DFT results

Within DFT (r2SCAN), the (111) face of V4MnSe8 (No. 216) (Mn termination above Se) is found to have a work function of 5.78 eV. The (110) face of Mn4BaO8 (No. 87) (a half layer of O termination above a half layer of Ba, a half layer of O and Mn) was studied in DFT (r2SCAN), where its work function equals 4.26 eV. Within DFT (r2SCAN), the (10-11) face of AlNb3C2 (No. 194) (Al (out of AlC) termination above Nb, Nb, C (out of AlC), Nb, C, AlC and Nb) is found to have a work function of 4.00 eV. Within DFT (r2SCAN), the (110) face of NpB4 (No. 127) (Np2B2 termination above B) is found to have a work function of 2.67 eV. Within DFT (r2SCAN), the (10-11) face of Al2Ti6N (No. 164) (a half layer of Ti termination above 2 Ti) is found to have a work function of 3.68 eV. Within r2SCAN+rVV10, the (001) surface of SrMnSb2 (P4/nmm) (ending in 2 Sb over Sr) is found to have a work function of 5.25 eV. The (01-12) face of Chevrel-phase Mo6TlS8 (a half layer of S termination above Mo) was studied in DFT (r2SCAN), where its work function equals 5.30 eV. The (101) face of K2NiF4-type RuSr2O4 (a half layer of O termination above Sr) was studied in DFT (r2SCAN), where its work function equals 2.41 eV.